Calculated properties

gaseous Nb(O)H2, name: dihydridooxoniobium | ωB97X-D3(BJ) | Nb-O distance 1.670 Å | Nb-H distance (center to ligand) 1.784 Å | H-Nb-H angle 112 degrees | H-Nb-O angle 106 degrees